HSE06 (partly with r2SCAN force constants) + T-matrix and Boltzmann transport run on 4H-SiC (P63mc), Ag on C's site, 4H polytype, hexagonal (h) C site, charge +3, no free-carrier scattering, 1e20 defects/cm³, 300 K, relaxation-time approximation (remark: the same calculation in r2SCAN missed its lab check on dopants that give free carriers; the defect's scattering is probably a little low; from a small supercell, whose images affect the defect strongly) finished: 50% accumulation frequency of the lattice thermal conductivity = 4.8 THz, phonon mean free path at 50% cumulative thermal conductivity = 290 nm